Compound	Case	Functional	Remark	Result
bare TiN(100)	C atom (bonded to 2 H, C and Ga, and to Ti of the surface; one of 2 alike) of intact adsorbed GaEt3, coverage 0.86 per nm²	r2SCAN ΔSCF on r2SCAN+rVV10 geometries	not checked against measurements	initial-state part of the C 1s shift (relative to C bonded to 2 H, C and Ga in gaseous GaEt3, after adding the adsorbate-free surface's work function) -0.09 eV
(2×2)-O/Ru(0001) (0.25 ML, hcp hollow)	C atom (bonded to H, 2 C and Co; one of 9 alike) of intact adsorbed CoCp2, coverage 0.99 per nm²	r2SCAN ΔSCF on r2SCAN+rVV10 geometries	not checked against measurements	initial-state C 1s CLS vs C bonded to 4 H in CH₄(g), after adding Φ of the adsorbate-free surface 3.57 eV
bare Mo(110)	C atom (bonded to 3 H and C; one of 4 alike) of intact adsorbed Si(OEt)4, coverage 0.89 per nm²	r2SCAN ΔSCF on r2SCAN+rVV10 geometries	not checked against measurements; partly dissociated, with a bond stretched by over 18%	initial-state part of the C 1s shift (relative to C bonded to 3 H and C in gaseous Si(OEt)4, after adding the adsorbate-free surface's work function) 1.43 eV